Calculated properties

formula & case & method & remark & harmonic frequency ω [cm⁻¹] \\
\hline
α-cristobalite SiO2(101) with 4.9 single silanols per nm² & band of the skeletal bend at C bonded to O and Ru (mixed with the skeletal bend at Ru bonded to seven C and O; the 3rd highest in wavenumber of 3 such; one mode per cell) at the reacting site after the step O-H* + RuCpEt(CO)2 → O-Ru(C5H5)(CO)2* + C2H6, 1.6 nm² cell & rev-vdW-DF2 & such values missed their lab check in r2SCAN+rVV10; the product may have lower forms & 435 \\